First-principles data

- FeMn$_2$Ge$_3$ (Cmmm): r²SCAN calculated electronic band gap 0.00 eV
- CuZn$_3$S$_4$ (P$\bar{4}$3m): GGA-PBEsol ΔH$_f$ -0.62 eV per atom
- TiWTa$_2$C$_4$ (I$\bar{4}$m2): PET-MAD-S 1.6 (machine-learned potential) elastic constant C$_{44}$ 109.3 GPa, Poisson's ratio (Voigt–Reuss–Hill average) 0.251, isotropic aggregate V$_P$ 6.213 km/s, polycrystalline transverse sound velocity 3.582 km/s, Debye temperature from elastic constants 538.2 K
- Zn$_2$Cu$_7$, (10$\bar{1}$0)-oriented film, ~12 Å thick: HSE06 (remark: doubtful) vacuum work function 4.50 eV
- PtCoFe$_4$ (P2/m): mBEEF magnetic moment per atom 2.33 μB per atom
- Zr3Ti3V4Si6 (Amm2), neutral Si vacancy (next to 2 Si, 2 Ti, 4 V and 3 Zr), 32-atom cell: HSE06 (remark: doubtful: the average over energy may be far from the value at the Fermi level itself, and can even change the other way) density of states within about 0.4 eV of the Fermi energy 0.463 states/eV per atom
- Ge2As2Te5 (P-3m1): HSE06 calculated largest gap near E$_F$ 0.535 eV, calculated energy of the lowest unoccupied state relative to the highest occupied state 0.535 eV
- GaInRh$_2$Zr$_2$ (Amm2): LDA density of states within about 0.4 eV of the Fermi energy 0.742 states/eV per atom
- CsC$_2$N$_5$ (C2/c), Ge$_\text{C}$ (3-fold site), 6.25% Ge-doped: HSE06 (remark: doubtful: the cell isn't fully relaxed) calculated largest gap near E$_F$ 3.689 eV, calculated energy of the lowest unoccupied state relative to the highest occupied state 3.689 eV
- Ti$_4$P$_3$ (I$\bar{4}$3d), As$_\text{P}$, 1/12 substitution: BLYP density of states within about 0.4 eV of the Fermi energy 0.747 states/eV per atom
- Pt8Sn (I4/mmm): r²SCAN ΔH$_f$ -0.17 eV per atom
- Mg$_2$NaKP$_2$ (P4mm), Mg$_\text{i}^{0}$, 24-atom cell, chemical potentials of the pure elements: LDA (remark: doubtful: it includes the strain energy of another functional's geometry) formation energy 2.20 eV
- HfCrP (Pnma): r²SCAN magnetic moment per atom 0.46 μB per atom
- L12 Ir$_3$Ti, La$_\text{Ti}$, 1/8 substitution: OFR2 substitutional energy 3.02 eV
- PtIr$_3$(100) slab (I4/mmm), film 3.8 angstroms in thickness: GGA-PBEsol surface energy 2.96 J m⁻²
- Sr4Zn2N2AsP (Pm): GGA-PBEsol bulk modulus 58 GPa